Calculated properties

Task: estimate the r2SCAN meta-GGA result for Mo14VNb [#65].
Answer: enthalpy of formation -0.05 eV/atom

Task: estimate the r2SCAN meta-GGA result for Ag2Pd4Ca [#139].
Answer: enthalpy of formation -0.29 eV/atom

Q: What does r2SCAN+U give for PuNa2Br6 [#58]?
A: The enthalpy of formation is -1.70 eV/atom.

Q: What does r2SCAN+rVV10 give for Rb4At3Br [Cmmm]?
A: The enthalpy of formation is -1.62 eV/atom.

Task: estimate the r2SCAN meta-GGA result for OsPa3Cs2O12 [#166].
Answer: enthalpy of formation -2.84 eV/atom

Task: estimate the r2SCAN meta-GGA result for Sc3Pd4Si4 [Immm].
Answer: enthalpy of formation -0.95 eV/atom

Q: What does r2SCAN+rVV10 give for Nb2MnSe6 [#12]?
A: The enthalpy of formation is -0.84 eV/atom.

Q: What does r2SCAN meta-GGA give for Rh6CrV [#187]?
A: The enthalpy of formation is -0.28 eV/atom.

Q: What does r2SCAN meta-GGA give for AlVB4 [#71]?
A: The enthalpy of formation is -0.40 eV/atom.

Q: What does r2SCAN+rVV10 give for HgTlIBr2 [#11]?
A: The enthalpy of formation is -0.62 eV/atom.

Q: What does r2SCAN meta-GGA give for Hf3Ni6P5 [Pmmn]?
A: The enthalpy of formation is -0.95 eV/atom.

Q: What does r2SCAN meta-GGA give for LiAl2SbO6 [R3]?
A: The enthalpy of formation is -2.52 eV/atom.